Calculated properties

Task: estimate the QSGW result for monoclinic Ba3O(CO4) (C2/c).
Answer: smallest direct gap from quasiparticle self-consistent GW 7.27 eV